* RuZn2Zr3 (P-3m1): PBEsol lowest optical phonon at the zone centre (negative if imaginary) 101.7 cm⁻¹
* TaCo2Ga (Fm-3m), (110) surface, 8.3 Å film: MS-B86bl (remark: doubtful: it includes the strain energy of another functional's geometry) surface energy 2.53 J/m²